Within DFT (PBEsol), BaMoSe3 (P63/mmc) (at 2 GPa) is found to have a net magnetization of 0.25 Bohr magnetons per atom.
Within r2SCAN+rVV10, cubic VAg3 (Pm-3m) is found to have a net magnetization of 0.95 Bohr magnetons per atom.
Within TM, KGdTe2 (R-3m) (+1.5% uniaxial strain along [1-100]) is found to have a net magnetization of 1.75 Bohr magnetons per atom.
NbRuCoAl (Pmmm) was studied in PBEsol+SOC, where its net magnetization equals 0.17 Bohr magnetons per atom.
orthorhombic MnCo5Tl6 (Cmmm) ((001) biaxial strain, ε = +1%) was studied in HSE06 hybrid DFT, where its net magnetization equals 1.23 Bohr magnetons per atom.
Within r2SCAN meta-GGA, rhombohedral Co2RuAl4 (R3m) is found to have a net magnetization of 0.46 Bohr magnetons per atom.
tetragonal Mn2Cu3Al (P4mm) was studied in DFT (PBEsol), where its net magnetization equals 1.00 Bohr magnetons per atom.
Within DFT-LDA, tetragonal Ir2CoPt (P4mm) (moments alternating up-down-up-down) is found to have a net magnetization of 0.00 Bohr magnetons per atom.
Within r2SCAN meta-GGA, tetragonal Na2MnSiSe4 (P-4) ((100) biaxial strain, ε = +1%) is found to have a net magnetization of 0.00 Bohr magnetons per atom.
Within DFT (PBEsol), Ti2Si2O7 (C2/m) is found to have a net magnetization of 0.18 Bohr magnetons per atom.
tetragonal Ir3Co (I4/mmm) was studied in DFT (PBEsol), where its net magnetization equals 0.30 Bohr magnetons per atom.
Within HSE06 hybrid DFT, monoclinic Sr2RuFeO6 (C2/m) (uniaxial strain ε = +0.5% along [100]) is found to have a net magnetization of 0.80 Bohr magnetons per atom.
Within r2SCAN+SOC, CuAu-type NiPt is found to have a net magnetization of 0.60 Bohr magnetons per atom. Measurements on NiPt (disordered, Fm-3m) find a saturation moment per atom of 0.25 μB (disordered, vibrating sample magnetometer).
trigonal MnCo2Pd (P3m1) was studied in HSEsol, where its net magnetization equals 2.10 Bohr magnetons per atom.
Within GAM, tetragonal Co4PtPd4 (I4/mmm) is found to have a net magnetization of 1.02 Bohr magnetons per atom.
Within r2SCAN meta-GGA, orthorhombic CaCePd2As2 (Pmma) (uniaxial strain ε = -1.6% along [001]) is found to have a net magnetization of 0.11 Bohr magnetons per atom.